Compound; Space group; System; Functional; Remark; Result
monoclinic hafnia; -; defect pair of a Ta-on-Hf substitution and a Mg-on-Hf substitution, charge -2, spin 1/2, about C1 symmetry, nucleus: Hf with 7 O at 2.05 to 2.24 Å, 3.43 Å from the atom with the most spin; HSE06; "hardly checked against measurements for such a metal; the isotropic part lacks core polarization"; "smallest-magnitude principal value of the ¹⁷⁷Hf hyperfine tensor 19.4 MHz; ¹⁷⁷Hf HFC principal value A_ii (second largest in magnitude) 20.3 MHz; largest-magnitude principal value of the ¹⁷⁷Hf hyperfine tensor 20.7 MHz"
ZrCl4 adsorbed on bare amorphous Al2O3; -; coverage 0.90 per nm², reacted: split into ZrCl3 (on Al and O) and Cl (on Al), 1 Zr-Cl bond opened; rev-vdW-DF2//r2SCAN+rVV10; "not checked against measurements; one small patch, and a learned potential made the glass; other products may be lower"; ΔE_ads, reactive, from the gas phase (exothermic < 0) -2.85 eV
aqueous oxidation of the Si-Si bond of Si(AsH2)(SiH3)(OH)-SiH3 (a cluster model of silicon with arsenic) by H2O2; -; 3 additional explicit water molecules, 1 M etchant, stepwise oxidation; ωB97M-V/SMD//B3LYP-D4; "this method missed its lab check; in ωB97M-V/SMD it lies below a neighboring minimum, so is no barrier from that side"; Gibbs free energy of the second transition state (H transfer) relative to the separated reactants at 25 °C 79.8 kJ mol⁻¹
an extra In atom in amorphous La2O3; -; charge 0, mean over cells' lowest sites; DD-PBE0 on r2SCAN geometries; "not checked against measurements; a learned potential made the glass; the glass settled further in some cells; charge or spin leaves the guest in some cells; this method may prefer other sites"; solution energy relative to a free In atom -1.40 eV
clean GaN(10-10); -; "Si atom (in C2H7Si; bonded to H and 2 C, and to N of the surface) of reacted SiHMe3 (split into C2H7Si (on N) and CH3 (on Ga)), surface coverage 1.01 nm⁻²"; PBEsol ΔSCF on r2SCAN+rVV10 geometries; "its lab check passed, but had no case like this; other products may be lower"; Si 2p3/2 core-level binding energy (CLBE, from the surface's pre-adsorption vacuum level, aligned to one measured peak) 106.03 eV
Ru(0001), with a full layer of H in fcc hollows; -; intact adsorbed benzaldehyde, coverage 0.99 per nm²; r2SCAN on r2SCAN+rVV10 geometries; -; post-adsorption work function φ 4.81 eV
reaction Hf(CH3O)(MeCp)2* → Hf(CH3O)(MeCp)* + (MeCp)* on Si-terminated HfSi(210) (axes b < c < a); -; -; r2SCAN+rVV10//rev-vdW-DF2; this method puts whole depositions too far uphill; reaction energy for separately adsorbed reactants and products -0.23 eV
h-boron nitride; P63/mmc; defect pair of a Si-on-B substitution and a C-on-B substitution, in the 0 charge state, C1 point group, lattice fixed at experiment; RPBE; -; minimum C-N bond distance at the defect site 1.329 Å